Simulation summary

We ran AM05 on the zinc-blende MgO(110) surface (8.2 Å film) (remark: doubtful: it includes the strain energy of another functional's geometry) and found that its surface energy is 1.42 J/m². When MgO (Fm-3m) is measured, the mean surface energy is 1.15 J/m² (surface enthalpy, heat of solution).

When the Co1 Mn1 Ni1 Pd1(110) surface (space group Pmm2, No. 25) (4.2 Å film) is calculated with BLYP (remark: doubtful: it includes the strain energy of another functional's geometry), the surface energy is 1.29 J/m².

When the alpha-quartz SiO$_2$(0001) surface (space group P3$_1$21, No. 152) (7.4 Å film) is calculated with PBE, the surface energy is 2.17 J/m². As measured, SiO2 (quartz, P3121) has a mean surface energy of 0.78 J/m² (powder).

We ran LDA on the ordered Cd$_{0.5}$Zn$_{0.5}$Se(010) surface (space group Cm, No. 8) (10.3 Å film) (remark: doubtful: it includes the strain energy of another functional's geometry) and found that its surface energy is 0.47 J/m².